DFT results

[HSE06] Pt1 S2 Te3 Y6 [C2/m]: computed E_g (with SOC) = 0.00 eV
[r²SCAN+rVV10] Ce3 Rb4 Sb1 Se8 [R3̄m]: computed E_g (with SOC) = 0.80 eV
[r2SCAN] Mg2CuAuBi2 [Pm]: computed E_g (with SOC) = 0.00 eV
[r²SCAN+rVV10] Ag1 Cs1 Pa1 Te4 [P2₁/m]: computed E_g (with SOC) = 0.00 eV
[HSE06] Ca1 O12 Tl4 U3 [Im3̄m]: computed E_g (with SOC) = 2.69 eV
[HSE06] Hf15 O32 Si1 [P1]: computed E_g (with SOC) = 5.80 eV
[r2SCAN] CoIrSe6 [P-1]: computed E_g (with SOC) = 0.00 eV
[HSE06] Ca1 Cd1 Pb1 [P6̄2m]: computed E_g (with SOC) = 0.00 eV